First-principles data

At the r2SCAN meta-GGA level, LaBiAl2O6(01-15) surface (space group #146) shows a surface energy of 1.4 J/m^2. At the r²SCAN's bands fitted to HSE06's (with spin-orbit coupling) level, wulfenite (PbMoO4) (space group #88) (temperature: 900, bands: hse06, carriers: electrons, doping: 19) shows an E_CBM − E_VBM of the bands used (HSE06+SOC) of 3.59 eV. At the r2SCAN meta-GGA level, GaAlF6 (space group #148) shows a static k value of 5. At the HSE06 hybrid DFT level, NaFeS2 (space group #122) shows a calculated bandgap energy of 2.5 eV. At the r2SCAN meta-GGA level, MnP-type NiSi (space group Pnma) shows an electrical resistivity of a square nanowire 8 nm wide at room temperature (r2SCAN) of 17.1 μΩ cm. According to HSE06+D3, Zn2AsI (space group I-42d) has an average volume per atom of 26 Å³ per atom. According to HSE06 hybrid DFT, LiBaIrF6 (space group #216) has a HSE06 differential Raman cross section per unit volume of the most intense peak above 50 cm⁻¹ of 30.7 10⁻⁹ per cm and steradian, a sum of HSE06 scattering efficiencies of all Raman peaks above 50 cm⁻¹ excluding longitudinal optical phonons of 99.1 10⁻⁹ per cm and steradian, a HSE06 area fraction of the strongest peak in the Raman spectrum of 31 % and a maximum phonon frequency ω_max at Γ (HSE06, no NAC) of 588 cm⁻¹. At the r2SCAN meta-GGA level, ZnGa3SnN5 (space group #4) shows a bulk modulus K of 178 GPa. At the r2SCAN meta-GGA level, Sm2SbSi6N11 (space group #100) shows an E_form of -1.2 eV per atom. At the r2SCAN meta-GGA level, CsSbO3 (space group #148) shows an average volume per atom of 20 Å³ per atom. At the r2SCAN meta-GGA level, BePt4S5 (space group #84) shows a magnetization M of 0.0 μB/atom. At the r2SCAN meta-GGA level, CaMgSn2Te4 (space group #99) shows a r2SCAN high-frequency relative permittivity of 23.81. According to PBE0, RbReO4 (space group #216) has a calculated bandgap energy of 6.9 eV. At the r2SCAN meta-GGA level, RaNbO3 (space group #194) shows an average volume per atom of 15 Å³ per atom. At the Boltzmann equation in r²SCAN+U level, Cu2TiO4 (space group #141) (temperature: 300) (remark: without scattering by spins) shows an average lattice thermal conductivity at room temperature (r2SCAN+U) of 13.4 W/m·K, a lowest directional κL at room temperature (r2SCAN+U, phonon BTE) of 4.21 W/m·K and a ratio of κph along the most conductive direction to that along the least conductive (300 K, Boltzmann equation, r²SCAN+U) of 4.29. At the Eliashberg theory (on r²SCAN's linear response, with PBEsol's spin-orbit correction) level, YAu2Al2 (space group #129) (spin-orbit: if heavy) shows an isotropic Eliashberg Tc of 0.5 K, an anisotropic Migdal–Eliashberg critical temperature Tc (r²SCAN, SOC-corrected where applicable) of 0.5 K, a dimensionless e-ph coupling constant of 0.45, an Allen-Dynes logarithmic average frequency ωln (r2SCAN, any SOC correction included) of 11.4 meV, an electronic heat capacity coefficient calculated with r2SCAN, after any correction for spin-orbit interaction of 6.99 mJ/(mol K²) and a clean-limit λL (r2SCAN, SOC-corrected where applicable) of 47 nm.